Within r²SCAN+rVV10, RbHg2RuBr8 (rubidium mercury ruthenium bromide) (P-1) is found to have a magnetic moment at the Ru site of 0.75 Bohr magnetons.
Zr4TiZn intermetallic (Cmmm) was studied in r²SCAN, where its magnetic moment at the Ti site equals 1.59 Bohr magnetons and its magnetic moment at the Zn site equals -0.05 Bohr magnetons.
Within r²SCAN, Sc4FePd3 intermetallic (P4/mmm) is found to have a magnetic moment at the Fe site of 2.27 Bohr magnetons.
Within r²SCAN+U, BaPuCl4 (barium plutonium chloride) (C2/c) is found to have a magnetic moment at the Pu site of 5.42 Bohr magnetons.
Within r²SCAN+U, SrMnTi(PO4)3 (Cc) is found to have a magnetic moment at the Mn site of 3.30 Bohr magnetons.
Within r²SCAN, Cs3Rb2IrO6 (cesium rubidium iridium oxide) (C2/m) is found to have a magnetic moment at the Ir site of 0.77 Bohr magnetons.
Within r²SCAN+rVV10, EuIBr (Pnma) is found to have a magnetic moment at the Eu site of 6.92 Bohr magnetons and a magnetic moment at the I site of -0.03 Bohr magnetons.
Within r²SCAN, CoCrN2 (R3m) is found to have a magnetic moment at the Co site of 1.72 Bohr magnetons and a magnetic moment at the Cr site of -1.62 Bohr magnetons.
LiGaCr4Se8 (lithium gallium chromium selenide) (F-43m) was studied in r²SCAN, where its magnetic moment at the Ga site equals 0.03 Bohr magnetons and its magnetic moment at the Cr site equals 2.91 Bohr magnetons.
Within r²SCAN, CaLaMgAg (P4mm) is found to have a magnetic moment at the La site of 0.13 Bohr magnetons.
LaCu2Si (lanthanum copper silicide) (P6_3/mmc) was studied in r²SCAN, where its magnetic moment at the La site equals 0.13 Bohr magnetons.
LiYbP4O12 (C2/c) was studied in r²SCAN, where its magnetic moment at the Yb site equals 0.96 Bohr magnetons.
Within r²SCAN, CaLa3Sn2 intermetallic (Ibam) is found to have a magnetic moment at the Ca site of 0.19 Bohr magnetons and a magnetic moment at the Sn site of -0.04 Bohr magnetons.
La6GaSn2 intermetallic (P-62m) was studied in r²SCAN, where its magnetic moment at the Ga site equals -0.11 Bohr magnetons and its magnetic moment at the Sn site equals -0.07 Bohr magnetons.
Within r²SCAN, La2Mg intermetallic (I4/mmm) is found to have a magnetic moment at the La site of 0.21 Bohr magnetons and a magnetic moment at the Mg site of -0.07 Bohr magnetons.
Hf3VFe4 intermetallic (P4/mmm) was studied in r²SCAN, where its magnetic moment at the V site equals -1.69 Bohr magnetons.